Computed values

r²SCAN+rVV10 run on SnSrAs (P4/nmm) finished: bare intraband plasma frequency ħω_p = 4.04 eV, minimum unscreened plasma energy over polarizations = 1.96 eV, lowest plasmon energy = 12.55 eV, solar absorptance αs (opaque) = 55 %, visible light transmittance of a 10 nm film = 42 %, spectral extent of optical hyperbolicity = 0.42 eV
r²SCAN+rVV10 run on C4H6Cl4N2Zr (P21/c) finished: shortest C–H distance = 1.09 angstrom, shortest C–N distance = 1.15 angstrom, shortest Zr–N distance = 2.30 angstrom, shortest Zr–Cl distance = 2.39 angstrom
r2SCAN run on Au₄Mg₂Ba₃ (C2/m) finished: Im ε_inter at ħω = 3 eV = 4.6, Im ε_inter at ħω = 5 eV = 5.7
r²SCAN+rVV10 run on K₃H₂Br (P-3m1) finished: E_f = -0.84 eV per atom
r2SCAN run on MgZnS2 (R3m) finished: elastic stiffness constant C11 = 111 GPa, elastic stiffness constant C12 = 48.9 GPa, elastic stiffness constant C13 = 41.9 GPa, elastic stiffness constant C33 = 122 GPa, elastic stiffness constant C44 = 21.6 GPa, elastic stiffness constant C14 = -10.2 GPa
r2SCAN run on CdSeF₆ (R-3) finished: calculated energy gap = 3.85 eV
r²SCAN+rVV10 run on C₁₈H₂₆CuN₄O₄ (P-1) finished: local magnetic moment on Cu = 0.65 Bohr magnetons
r2SCAN run on Al₂Ba (Imma) finished: Drude plasma frequency = 1.79 eV, rms band velocity at the Fermi level = 5.43 ×10⁵ m/s, ρ0λ product = 88.5 ×10⁻¹⁶ Ω m², lowest plasma frequency ωp = 1.34 eV, maximum plasma energy ħω_p = 2.19 eV, product of bulk resistivity and mean free path (ρ0λ) along the optimal axis = 61.9 ×10⁻¹⁶ Ω m²
r2SCAN run on Cu₂LiO₃ (Pmmn) finished: CIE L* = 68, CIELAB red-green coordinate a* = -1, CIELAB b* = -4, C* (CIELAB color) = 4
r2SCAN run on Ga₂Cu₂Pd₂ZrHf (P-4m2) finished: Im ε_inter at ħω = 3 eV = 12, Im ε_inter at ħω = 5 eV = 14
r²SCAN+rVV10 run on C₁₃H₁₃F₂IN₂ (P-1) finished: hull distance = 290 meV/atom, cohesive energy per atom = 4.78 eV per atom, crystal density = 1.92 g cm⁻³, ΔEf with SOC = -0.153 eV per atom
r²SCAN+rVV10 run on Th₂YRb₃Te₆ (C2/m) finished: electric field gradient (EFG) Vzz at yttrium nuclei = -0.76 ×10²¹ V/m², (Vxx − Vyy)/Vzz at the Y site = 0.03, electric field gradient (EFG) Vzz at thorium nuclei = -0.58 ×10²¹ V/m², (Vxx − Vyy)/Vzz at the Th site = 0.32, magnitude of the Th quadrupole coupling constant = 43.3 MHz, max. NQR freq. (Th) = 12.7 MHz